Computed values

Task: estimate the r²SCAN on r²SCAN+rVV10 geometries result for a surface Hf atom (bonded to 4 O, and to F of the adsorbate; 0.6 Å below the adsorbate-free surface's top heavy atom) beside reacted MoF6 (split into F4Mo (on Hf and O) and 2 × F (on Hf)) on clean m-HfO₂(001) (0.95 nm⁻² coverage) (remark: the surface is metastable, as it has a lower form; other products may be lower).
Answer: Bader charge of Hf (ground state) 2.60 e and Bader charge of Hf (with the core hole, counting its charge) 2.79 e